Calculated properties

crystal	case	functional	remark	energy of the adsorbed products relative to the separated reactants [eV]	overall reaction energy, separated reactants to separated products [eV]
amorphous Si$_3$N$_4$ with 4.3 NH$_2$ and 4.3 NH per 100 Å² of surface	reaction [C5H7O2]* + Hf(NO3)4 → NO3* + [C5H7O2]Hf(NO3)3 at a full inhibitor layer of acetylacetone (enol) (bound by Hacac + NH2* → C5H7O2* + NH3; 3.4 per nm²), 1.16 nm² cell	r2SCAN+rVV10	not checked against measurements; its edge-sharing tetrahedra may be unusually reactive; one patch of a glass that a learned potential made; the slab has a lower form	-0.69	-0.65